First-principles data

formula & space group & case & functional & remark & result \\
\hline
Ca$_{2}$AgO$_{6}$I & No. 146 & +1.5% [1-100] uniaxial strain & r2SCAN meta-GGA & doubtful: this method may have relaxed the cell to another structure than the given one & lowest Γ-point phonon frequency excluding acoustic modes (imaginary reported as negative) 35.49 cm⁻¹; one-third of the trace of the high-frequency dielectric tensor 3.763 \\
V$_{2}$Pt$_{3}$ & No. 139 & - & PET-OMat-S (machine-learned potential) & - & lowest Γ-point phonon frequency excluding acoustic modes (imaginary reported as negative) 66.38 cm⁻¹ \\